Simulation summary

[ωB97M-V//ωB97X-D3(BJ)] Ta(NH2)I4 + NH3 → Ta(NH2)2I3 + HI (gas-phase protonolysis) (remark: this method missed its lab check on activation energies): transition-state enthalpy at 298 K (relative to the separated reactants, singlet path, step 1 of 2) = 2.6 kJ/mol